With r2SCAN meta-GGA, we obtain for rhombohedral Al4 Co1 Ir2 La1 [R-3m] an electronic DOS in a window of about ±0.4 eV centered on the Fermi energy of 0.398 states/eV per atom.